| Crystal | System | Method | Remark | Passivation reaction energy (negative if exothermic) exchanging atoms with α-rhombohedral B and graphite (Fermi level at mid-gap of 4H-SiC) [eV] |
|---|---|---|---|---|
| C dangling bond (backed by three Si, a C adatom over a second-layer C) with B in place of the C near the interface of SiO2 on the polar faces of 4H-SiC | d = 0.4 Å into a-SiO2 from interface 1, 4H-SiC(0001) Si face / a-SiO2 | HISS | one site in one model; not checked against measurements | -1.05 |
| B_C substituent at a C dangling-bond site with three Si back-bonds near the Al2O3/4H-SiC(0001) interface | interface 2 (Al2O3 on the carbon face, (000-1), of 4H-SiC), 1.1 Å into the 4H-SiC | HISS | one site in one model; not checked against measurements | 1.23 |